Computed values

ordered In0.4Ga0.4Al0.2Sb [C2221] by PET-OMat-S (machine-learned potential) => cell volume per atom 32.6 Å^3/atom